DFT results

## Ba2SrGe2 (C2/c)
DFT-r2SCAN results
stiffness coefficient c44: 17.8 GPa
stiffness coefficient c55: 18.9 GPa
stiffness coefficient c66: 21.0 GPa
stiffness coefficient c15: -10.4 GPa
stiffness coefficient c25: -4.9 GPa
stiffness coefficient c35: 3.6 GPa

## C13H10ClNO3S (P-1)
r2SCAN+rVV10 results
stiffness coefficient c45: -1.2 GPa
stiffness coefficient c46: -1.0 GPa
stiffness coefficient c56: -0.6 GPa

## PtGe2 (P21/c)
DFT-r2SCAN results
stiffness coefficient c44: 33.9 GPa
stiffness coefficient c55: 33.9 GPa
stiffness coefficient c66: 55.1 GPa
stiffness coefficient c15: 11.6 GPa
stiffness coefficient c25: -15.9 GPa
stiffness coefficient c35: -23.0 GPa

## C12H8CdN2O5 (P-1)
r2SCAN+rVV10 results
stiffness coefficient c24: -8.9 GPa
stiffness coefficient c25: 1.7 GPa
stiffness coefficient c26: -12.2 GPa
stiffness coefficient c34: -19.8 GPa
stiffness coefficient c35: -7.4 GPa
stiffness coefficient c36: -0.4 GPa

## gamma-Ni31Si12
DFT-r2SCAN results
stiffness coefficient c11: 340 GPa
stiffness coefficient c12: 182 GPa
stiffness coefficient c13: 158 GPa
stiffness coefficient c33: 333 GPa
stiffness coefficient c44: 65.8 GPa
stiffness coefficient c14: -2.0 GPa

## YFe2Al2C (P4/mmm)
DFT-r2SCAN results
stiffness coefficient c11: 259 GPa
stiffness coefficient c12: 62.9 GPa
stiffness coefficient c13: 71.8 GPa
stiffness coefficient c33: 207 GPa
stiffness coefficient c44: 95.1 GPa
stiffness coefficient c66: 89.5 GPa

## MnCo3P4 (Pm)
DFT-r2SCAN results
stiffness coefficient c11: 414 GPa
stiffness coefficient c12: 98.0 GPa
stiffness coefficient c13: 105 GPa
stiffness coefficient c22: 311 GPa
stiffness coefficient c23: 123 GPa
stiffness coefficient c33: 367 GPa

## C32H28N4NiO8 (P-1)
r2SCAN+rVV10 results
stiffness coefficient c45: 3.3 GPa
stiffness coefficient c46: -3.4 GPa
stiffness coefficient c56: -4.7 GPa